Simulation summary

Crystal  Symmetry  System  Theory  Remark  Result
gas-phase reaction ZnMe(vinyl) → ZnMe + vinyl  -  -  r2SCAN-D4//PBE0-D3(BJ)  not checked against measurements  bond dissociation enthalpy at 298 K 315.8 kJ/mol
formation of the [Ir(OH)₅(H₂O)]⁻ anion by H⁺ release from aqueous [Ir(OH)₄(H₂O)₂]  -  -  r2SCAN-D4/SMD//B3LYP-D4 with 12 explicit outer waters  the same calculation in ωB97M-V/SMD missed its lab check; the method's mean absolute error on like measurements is 2.6 log units  pKa at 25 °C 4.8
splitting of surface-bound Ir(CH₃C(O)CC(CH₃)O)(C₂H₄)₂ into surface-bound Ir(C₂H₄)₂ and CH₃C(O)CC(CH₃)O on iridium(211)  -  -  r2SCAN+rVV10//rev-vdW-DF2  this method puts whole depositions too far uphill  reaction energy (each species adsorbed separately) -0.96 eV
zinc blende GeSi  -  vacancy–boron complex (VSi–BGe), an ordered alloy, charge 0, spin 1/2, about Cs symmetry, nucleus: Ge with 4 Si at 2.40 to 2.41 Å, 3.95 Å from the atom with the most spin, mean of 2 alike  PBEsol on HSE06 geometries  -  net spin on the atom (in its Voronoi cell) 0.030 electrons
surface dissociation step Al(CH₃)₂Cl₂* + * → Al(CH₃)₂Cl* + Cl* on Al/Co-terminated CoAl(110)  -  -  harmonic transition-state theory on rev-vdW-DF2  this method missed its lab check on barriers; a bond is so stretched that an adsorbate may be little more than its pieces; a pose with a barely broken bond is lower  log10 of the forward rate constant in s⁻¹ (200 °C) 10.4; log10 of the forward rate constant in s⁻¹ (300 °C) 10.8; log10 of the forward rate constant in s⁻¹ (400 °C) 11.2
amorphous InGaZnO_x (In/Ga/Zn molar ratio 3/2/1)  -  In atom (with a share of the trapped electrons; neighbours O at 2.10, 2.25, 2.33 and 2.40 Å; nearest metal In at 2.82 Å; 2.94 Å from the defect) at interstitial H (charge -1; as a hydroxyl; nearest metals In at 2.6 Å, In at 2.7 Å, In at 2.9 Å, In at 2.9 Å and Ga at 3.2 Å)  DFT-r2SCAN  not checked against measurements; a learned potential made the glass; it may ionize in a larger cell; metals trap two of the electrons, and in HSE06 such forms are almost never as stable as charge +1; without the cell's charged background, about 0.2 eV higher per unit of positive charge; with the core hole its sign may differ  initial-state In 1s binding-energy shift (relative to its element's mean in the defect-free film) 0.43 eV; initial-state In 1s binding-energy shift (relative to the same atom without the defect) 0.26 eV
adsorbate-free W(110) against non-crystalline Si₃N₄ with 4.3 NH₂ and 4.3 NH per square nanometre  -  initial uptake of HfCl4 after the inhibitor tris(dimethylamino)(methyl)silane (100 Pa; a layer with a one-molecule gap in each cell wherever it stays), precursor pressure of 10 Pa  transition-state theory on r2SCAN+rVV10 (no better than guessing on published processes)  this method missed its lab check on sticking probabilities; first steps on ideal surfaces, not a film's selectivity; one patch of a glass that a learned potential made; the slab has a lower form; this approach missed its lab check on selectivity; uptake on Si3N4 may be too high; uptake on W(110) may be too high  log10 of the uptake rate on W(110) over that on Si3N4 (150 °C) 0.0; log10 of the uptake rate on W(110) over that on Si3N4 (250 °C) 0.0; log10 of the uptake rate on W(110) over that on Si3N4 (350 °C) 0.0
wurtzite AlN with Ca on 4.17% of the cation sites and Ti on 4.17% of the cation sites  -  stress-free, one quasi-random Al44Ca2Ti2N48 cell  DFT (LDA)  the same calculation in r2SCAN+rVV10 missed its lab check  optical permittivity perpendicular to c 4.73; optical permittivity along c 4.98
zinc blende cadmium(II) sulfide  -  substitutional germanium on the sulfur site (GeS)  DFT-HSE06  a further charge may be stable  highest stable charge 4 e; lowest stable charge -1 e
amorphous In-Ga-Zn oxide (In:Ga:Zn = 1:3:6)  -  O atom (neighbours Ga at 1.85 Å (which has 4 O), Zn at 1.89 Å (4 O), Zn at 1.94 Å (4 O)), defect-free, quenched sample 3  LAK ΔSCF on r2SCAN geometries  not checked against measurements; a learned potential made the glass  core-level O 1s binding-energy shift (relative to its element's mean in the defect-free film) -0.18 eV
dissociative electron attachment to gas-phase NH yielding H⁻ and N  -  -  CCSD(T)//ωB97X-D3(BJ)  not checked against measurements  thermochemical threshold energy at 0 K 2.61 eV
Pca21-phase HfO₂ doped with 6.25% Y and 3.12% Si (cation-site basis) and containing 1.56% compensating O vacancies (O-site basis)  -  unstressed, a single quasi-random Hf₂₉Y₂SiO₆₃ supercell, uniform P reversal in which polar and spacer layers trade places  DFT-r2SCAN  not checked against measurements; includes an atom's hop to another site  energy of the reversed state relative to the start, with the dopants left in place 23.7 meV per formula unit; spontaneous polarization (half the charge switched along c) 42.3 μC/cm²
amorphous Si3N4 with 4.3 NH2 and 4.3 NH per nm²  -  Mo(CO)6 adsorbed on a full inhibitor layer of CF3COOH (bound by CF3COOH + NH2* → C2O2F3* + NH3; 3.4 per nm²), less one molecule per cell,, 1.16 nm² cell, gas at 10 Pa  transition-state theory on HSE06-D3(BJ)//r2SCAN+rVV10  not checked against measurements; one patch of a glass that a learned potential made; the slab has a lower form; with estimated vibrations  log10 of the equilibrium fractional coverage by the intact molecule, ignoring reactions (250 °C) -7.0
amorphous InGaZnO_x (In/Ga/Zn molar ratio 1/3/2)  -  In atom (bonded to 5 O; 2.98 Å from the defect) at interstitial H (charge +1; as a hydroxyl; nearest metals Ga at 2.4 Å, Zn at 2.5 Å, Ga at 2.9 Å, In at 3.0 Å and In at 3.0 Å)  DFT-r2SCAN  such values missed their lab check, which had only other elements; a learned potential made the glass  quadrupole coupling C_Q of ¹¹⁵In 224 MHz; field-gradient asymmetry η 0.66
α-quartz SiO2  P3221  F on O's site next to P on Si's site, charge +1, spin 1/2, about C1 symmetry, nucleus: O with 1 P at 1.54 Å and 1 Si at 1.69 Å, 1.54 Å from the atom with the most spin  r2SCAN on HSE06 geometries  this charge is never the stable one; in a test radical the isotropic part was over 25% off the all-electron value  isotropic ¹⁷O hyperfine coupling a -49.1 MHz; axial ¹⁷O hyperfine coupling b (A∥ = a + 2b) -20.1 MHz
tetragonal B₂Nb₃Ru₅  #127  geometry optimized at the r²SCAN level  r2SCAN + Boltzmann transport with a constant mean free path  not checked against measurements  transverse orbital magnetoresistance Δρ/ρ (averaged over three axes, with field times mean free path at 100 T nm) 0.51 %; transverse orbital magnetoresistance Δρ/ρ (averaged over three axes, with field times mean free path at 1000 T nm) 29 %; longitudinal orbital magnetoresistance Δρ/ρ (averaged over three axes, with field times mean free path at 100 T nm) 0.28 %; longitudinal orbital magnetoresistance Δρ/ρ (averaged over three axes, with field times mean free path at 1000 T nm) 13 %
a regular O atom near the interface of amorphous HfO2 on amorphous InGa3Zn2O8  -  2.0 Å into the amorphous HfO2 from interface 1, total charge +1, reaction: O-H → H on another O, sought towards the channel's middle  HISS  one path at one site in one model; the reactants have a lower arrangement; the products have a lower arrangement; not checked against measurements  reaction energy (final less initial state) -0.56 eV
Y-doped wurtzite Al₀.₆₇Sc₀.₃₃N with Y on 4.17% of cation sites  -  zero external stress, random alloy modelled by one Al₃₀Sc₁₆Y₂N₄₈ SQS, no domain walls  DFT-r2SCAN  not checked against measurements  elastic constant C11 297 GPa; elastic constant C12 147 GPa; elastic constant C13 130 GPa; elastic constant C33 200 GPa; elastic constant C44 100 GPa
Dy-doped anatase TiO₂ with 2 Dy substituting for Ti and 1 oxygen vacancy per 8 formula units  -  most stable configuration found, fully relaxed cell  DFT-PBEsol  the same calculation in r2SCAN+rVV10 missed its lab check; the anatase cell is probably only metastable; the anatase cell is partly reconstructed; these methods wrongly put other TiO2 phases below rutile  energy relative to the rutile phase -94.1 meV per formula unit
the gas-phase dissociative ionization e⁻ + HfCl3(NSi2H6) → HfCl2(NSi2H6) + Cl⁺ + 2 e⁻  -  -  ωB97M-V//ωB97X-D3(BJ)  not checked against measurements  thermochemical threshold energy at 0 K 18.28 eV
clean Ge(111)-2×2 with adatoms  -  reaction Si2H6(g) → SiH3* + SiH3* (dissociative adsorption; SiH3 goes to the Ge adatom and SiH3 to the Ge rest atom) at an adatom and the nearest rest atom (bare Ge and bare Ge), 1.66 nm² cell  r2SCAN+rVV10  not checked against measurements  adsorption energy before reaction (negative if bound) -0.35 eV; reaction energy (from the separated reactants to the product) -1.31 eV
amorphous InGaZnO_x (In/Ga/Zn molar ratio 10/1/1)  -  O atom (bonded to 4 In; 3.66 Å from the defect) at interstitial H (charge -1; as a hydroxyl; nearest metals Ga at 2.4 Å, In at 2.4 Å, Zn at 2.6 Å, In at 2.8 Å and In at 3.1 Å)  LAK on r2SCAN geometries  such values missed their lab check; a learned potential made the glass; metals trap two of the electrons, and in HSE06 such forms are almost never as stable as charge +1; includes a lasting rearrangement of the glass  quadrupole coupling C_Q of ¹⁷O 2.53 MHz
cubic rhodium aluminide (RhAl)  #221  -  r2SCAN + defect scattering theory  not checked against measurements; may not be converged with the cell's size  residual resistivity per at.% of excess Rh (dilute limit, with Al vacancy as the compensating defect) 9.74 μΩ cm; residual resistivity per at.% of excess Al (dilute limit, with Rh vacancy as the compensating defect) 10.4 μΩ cm
one gallium atom incorporated on the tantalum sublattice of TaSi₂ at 1.2 Å below the silicon-terminated (101̄2) face  -  Ga moves off-site on relaxation  r2SCAN+rVV10 on rescaled rev-vdW-DF2 geometries  the same calculation in rev-vdW-DF2 missed its lab check on pure metals  substitution energy (Ga taken from gaseous GaH3 minus 3/2 H2, Ta returned to solid Ta) 0.49 eV; segregation energy (from the like site 4.2 Å deep, negative if this site is favored) -2.22 eV